Simulation summary

Calculations on Ti3WAl2 (P-3m1) with DFT (PBEsol) yield an elastic constant C$_{33}$ of 288.8 GPa, an elastic constant C$_{44}$ of 71.35 GPa, a Poisson's ratio (Voigt–Reuss–Hill average) of 0.284, a longitudinal sound velocity v$_{l}$ (polycrystalline) of 6.141 km/s, a transverse elastic wave velocity in the polycrystal of 3.370 km/s and a Θ$_{D}$ (elastic) of 447.3 K.

Calculations on GaGeZn$_{2}$ (#160) with DFT (PBEsol) yield a formation energy from the elements of 0.1 eV atom⁻¹.

With PBEsol+DMFT, we obtain for Se$_{4}$Te$_{2}$TiW$_{2}$ (#156) a largest screened d-shell local moment in the paramagnetic phase of 0.226 μB, a largest instantaneous d-shell magnetic moment of 1.631 μB and a ratio of the quasiparticle effective mass to the band mass of 1.127.

Calculations on Lu$_{2}$SbTe (#123) with DFT-LDA yield a density of states N(E) averaged over approximately E$_{F}$ ± 0.2 eV of 0.347 states/eV per atom and a Fermi-surface average of v$_{F}$ of 7.631 10⁵ m/s.

With DFT (PBEsol), we obtain for C$_{6}$CrMoSi$_{4}$ (#156) a density of states N(E) averaged over approximately E$_{F}$ ± 0.4 eV of 0.286 states/eV per atom, a spin polarisation in the vicinity of the Fermi level of 15.15 %, a Hill shear modulus of 119.6 GPa, a VRH Young's modulus of 302.7 GPa, an elastic constant C$_{11}$ of 409.5 GPa and an elastic constant C$_{12}$ of 132.7 GPa.

Calculations on CdPd$_{3}$ (#221) with HSE06 hybrid DFT yield a volume per atom of 16 A^3/atom.

With HSE06 hybrid DFT, we obtain for AlNbV$_{2}$ (#139) a volume per atom of 15 A^3/atom.

Calculations on Al$_{3}$Cu$_{3}$NbTa (#99) with DFT (PBEsol) yield a lowest zone-centre optic mode frequency (negative when imaginary) of 113.2 cm⁻¹.

With HSE06 hybrid DFT, we obtain for B$_{2}$BaCPt$_{2}$ (#139) a density of states N(E) averaged over approximately E$_{F}$ ± 0.2 eV of 0.125 states/eV per atom.

Calculations on Al$_{2}$Au$_{3}$Zn (#123) with r2SCAN+rVV10 yield a volume per atom of 16 A^3/atom.

Calculations on CNbRuZr (#186) with r2SCAN meta-GGA yield a density of 8.440 g/cm3, a mean nearest-neighbour (NN) spacing of 2.353 angstrom, a lattice parameter a of 3.148 angstrom, a lattice constant c of 13.63 angstrom and a Ru-site bond length averaged over the 12 nearest neighbours of 2.957 angstrom.

With HSE06+D3(BJ), we obtain for Hf$_{3}$PtSe$_{8}$ (#164) (biaxially strained by +1.6% in the (0001) plane, cell otherwise fixed) a theoretical band gap of 0.4 eV.